Simulation summary

When the sulfur-sulfur pair (S_C–S_C) in C (Fd-3m) (Cs geometry, charge q = -2) is calculated with DFT (r2SCAN), the ⟨d(S–C)⟩ (defect S, 2 neighbors, 96-site cell, 1 k-point) is 1.667 Å and the total spin magnetic moment is 0 Bohr magnetons.